{"compound": "coherently strained Al₀.₂₅Ga₀.₇₅N on GaN(0001)", "system": "Al atom (bonded to 1 H at 1.76 Å and 4 N at 1.93 to 2.00 Å; bonded to the added H; 0.9 Å into the Al0.25Ga0.75N from the interface at the N face (000-1) of GaN) at interstitial H (charge -1; 0.3 Å into the Al0.25Ga0.75N from the interface at the N face (000-1) of GaN) in a stack", "method": "PBEsol ΔSCF on HSE06 geometries", "remark": "atoms' shifts narrowly missed their lab check; one small model of the interface; the alloy is an ordered stand-in; the frozen core made Al's shifts 12% off in test molecules", "Al 2p CLS vs. the same atom with the defect absent [eV]": -0.61, "Al 2p ΔBE, initial-state part (with defect minus without, same atom) [eV]": -0.52}
{"compound": "a-Al₂O₃-coated a-InGa₃Zn₂O₈", "system": "Al atom (bonded to 4 O at 1.74 to 1.81 Å; 2.2 Å from the defect's centre; 0.2 Å into the amorphous InGa3Zn2O8 from the interface) at an O vacancy (charge +2; 0.2 Å into the amorphous InGa3Zn2O8 from the interface) in a stack", "method": "HSE06 ΔSCF", "remark": "atoms' shifts narrowly missed their lab check; one small model of the interface; includes a wider rearrangement of the stack; the frozen core made Al's shifts 12% off in test molecules", "Al 2p CLS vs. the same atom with the defect absent [eV]": 0.30}
{"compound": "gallium nitride (GaN)", "system": "Al–Be complex (Al_Ga–Beᵢ), charge +2, atom: Al with 4 N at 1.83 to 1.95 Å and 1 Be at 2.24 Å, part of the defect", "method": "r2SCAN ΔSCF", "remark": "such values missed their lab check, which had only other elements", "Al 2p binding energy minus that of aluminum substituting for gallium in charge state 0 [eV]": 1.16, "initial-state contribution to the Al 2p core-level shift relative to substitutional Al on the Ga site in charge state 0 [eV]": 1.18, "final-state screening term in ΔEB(Al 2p) relative to Al_Ga(q = 0) [eV]": -0.02}
{"compound": "amorphous Al2O3 on amorphous InGaZnO4", "system": "Al atom (bonded to 4 O at 1.76 to 2.19 Å and 1 S at 2.16 Å; bonded to the added S; 3.1 Å into the amorphous Al2O3 from the interface) at an O vacancy with added S (charge 0; 5.3 Å into the amorphous Al2O3 from the interface) in a stack", "method": "HSE06 ΔSCF", "remark": "atoms' shifts narrowly missed their lab check; one small model of the interface; the frozen core made Al's shifts 12% off in test molecules", "Al 2p XPS peak shift toward higher binding energy from the average position inside the amorphous Al₂O₃ before the defect is introduced [eV]": -0.16}
{"compound": "a-Al₂O₃-coated a-In₃GaZn₂O₈", "system": "Al atom (bonded to 4 O at 1.72 to 1.85 Å; 2.2 Å from the defect's centre; 2.2 Å into the amorphous Al2O3 from the interface) at an O vacancy (charge +2; 2.1 Å into the amorphous Al2O3 from the interface) in a stack", "method": "HSE06 ΔSCF", "remark": "atoms' shifts narrowly missed their lab check; one small model of the interface; includes a wider rearrangement of the stack; atoms move off their sites; the frozen core made Al's shifts 12% off in test molecules", "Al 2p XPS peak shift toward higher binding energy from the average position inside the amorphous Al₂O₃ before the defect is introduced [eV]": 0.83}
{"compound": "polar-oriented Al₀.₂₅Ga₀.₇₅N with SiO₂ overlayers", "system": "Al atom (bonded to 1 O at 1.81 Å and 3 N at 1.90 to 1.93 Å; bonded to the added O; 1.3 Å into the Al0.25Ga0.75N from the interface at the N face (000-1) of Al0.25Ga0.75N) at an N dangling bond (backed by two Al and one Ga) with O in place of the N (charge 0; 1.0 Å into the Al0.25Ga0.75N from the interface at the N face (000-1) of Al0.25Ga0.75N) in a stack", "method": "HSE06 ΔSCF", "remark": "atoms' shifts narrowly missed their lab check; one small model of the interface; the frozen core made Al's shifts 12% off in test molecules", "Al 2p binding energy shift referenced to the average in the interior of defect-free Al₀.₂₅Ga₀.₇₅N [eV]": 0.78}
{"compound": "aluminum nitride (AlN)", "system": "Zr–N complex (Zr_Al–Nᵢ), charge 0, atom: Al with 5 N at 1.90 to 1.93 Å, 1.9 Å from the defect", "method": "r2SCAN ΔSCF", "remark": "such values missed their lab check, which had only other elements", "Al 2p binding energy shift with respect to the pristine bulk [eV]": -0.18, "Al 2p BE shift due to initial-state effects, relative to the perfect lattice [eV]": -0.13, "final-state contribution to the Al 2p core-level shift relative to the perfect crystal [eV]": -0.05}
{"compound": "Al₂SiO₅/GaN(0001)", "system": "Al atom (bonded to 5 O at 1.75 to 1.96 Å; bonded to the added O; 2.8 Å into the amorphous Al2SiO5 from the interface at the Ga face (0001) of GaN) at a Ga dangling bond (backed by three N) with added OH (charge 0; 0.2 Å into the amorphous Al2SiO5 from the interface at the Ga face (0001) of GaN) in a stack", "method": "r2SCAN ΔSCF on HSE06 geometries", "remark": "atoms' shifts narrowly missed their lab check; one small model of the interface; the frozen core made Al's shifts 12% off in test molecules", "Al 2p CLS vs. the same atom with the defect absent [eV]": 0.38}
{"compound": "alpha-Al2O3", "space_group": "R-3c", "system": "La on Al's site next to interstitial Cu, charge +1, atom: Al with 6 O at 1.81 to 2.11 Å and 1 Cu at 2.17 Å, 2.2 Å from the defect", "method": "PBEsol ΔSCF on r2SCAN geometries", "remark": "such values missed their lab check, which had only other elements", "Al 2p binding energy shift with respect to the pristine bulk [eV]": 0.18}
{"compound": "rhombohedral LaAlO₃", "system": "vacancy–vacancy complex (Vac_O–Vac_O), charge +2, atom: Al with 5 O at 1.80 to 1.87 Å, 2.0 Å from the defect", "method": "PBEsol ΔSCF on r2SCAN geometries", "remark": "such values missed their lab check, which had only other elements", "Al 2p binding energy shift with respect to the pristine bulk [eV]": 0.10}
{"compound": "Al₂O₃ on In₀.₅Ga₀.₅As(001) (As-term.)", "system": "Al atom (bonded to 5 O at 1.84 to 2.21 Å and 1 As at 2.59 Å; bonded to the added O; 1.3 Å into the amorphous Al2O3 from the interface) at an As dangling bond (backed by one Al, one Ga and one In) with added OH (charge -2; 0.1 Å into the In0.5Ga0.5As from the interface) in a stack", "method": "r2SCAN ΔSCF on HSE06 geometries", "remark": "atoms' shifts narrowly missed their lab check; one small model of the interface; the alloy is an ordered stand-in; the passivant doesn't stay bonded at the defect; the defect has rebonded away from its first site; the frozen core made Al's shifts 12% off in test molecules", "Al 2p XPS peak shift toward higher binding energy from the average position inside the amorphous Al₂O₃ before the defect is introduced [eV]": -1.06}
{"compound": "a-Al₂O₃-coated a-SiO₂", "system": "Al atom (bonded to 4 O at 1.73 to 1.85 Å; 2.3 Å from the defect's centre; 3.6 Å into the amorphous Al2O3 from the interface) at an O vacancy (charge 0; 5.2 Å into the amorphous Al2O3 from the interface) in a stack", "method": "PBEsol ΔSCF on HSE06 geometries", "remark": "atoms' shifts narrowly missed their lab check; one small model of the interface; the frozen core made Al's shifts 12% off in test molecules", "Al 2p CLS vs. the same atom with the defect absent [eV]": -0.40, "Al 2p ΔBE, initial-state part (with defect minus without, same atom) [eV]": 0.04, "Al 2p ΔBE, final-state part (with defect minus without, same atom) [eV]": -0.44}
{"compound": "amorphous ZrO2 on amorphous Al2O3", "system": "Al atom (bonded to 4 O at 1.74 to 1.83 Å; 2.9 Å from the defect's centre; 1.7 Å into the amorphous Al2O3 from the interface) at an O vacancy (charge +2; 0.9 Å into the amorphous Al2O3 from the interface) in a stack", "method": "HSE06 ΔSCF", "remark": "atoms' shifts narrowly missed their lab check; one small model of the interface; includes a wider rearrangement of the stack; atoms move off their sites; the frozen core made Al's shifts 12% off in test molecules", "Al 2p CLS vs. the same atom with the defect absent [eV]": 0.51}
{"compound": "Ti₃AlC(001)/m-HfO₂(001)/Ti₃AlC(001) stack", "system": "Al atom (bonded to 8 Ti at 2.63 to 2.84 Å and 1 Nb at 2.65 Å; bonded to the added Nb; 0.3 Å into the electrode from the electrode's outer plane) at Nb on Hf's site (2.2 Å into the monoclinic HfO2(001) from the electrode's outer plane) in a stack", "method": "r2SCAN ΔSCF", "remark": "atoms' shifts narrowly missed their lab check; one small model of the interface; the stack's own moments are left out; the frozen core made Al's shifts 12% off in test molecules", "Al 2p CLS vs. the same atom with the defect absent [eV]": -0.24}
{"compound": "monoclinic Ga₂O₃", "system": "Al–Li complex (Al_Ga–Liᵢ), charge +1, on the Ga site with 6 O at 1.94 to 2.07 Å, atom: Al with 6 O at 1.87 to 1.99 Å, part of the defect", "method": "HSE06 ΔSCF on r2SCAN geometries", "remark": "such values missed their lab check, which had only other elements", "Al 2p binding energy minus that of aluminum substituting for gallium in charge state 0 [eV]": 0.41}
{"compound": "hexagonal La₂O₃", "space_group": "#164", "system": "Al–Hf complex (Al_La–Hf_La), charge +1, atom: Al with 4 O at 1.77 to 1.81 Å, part of the defect", "method": "HSE06 ΔSCF on r2SCAN geometries", "remark": "such values missed their lab check, which had only other elements", "Al 2p binding energy minus that of aluminum substituting for lanthanum in charge state 0 [eV]": 0.02}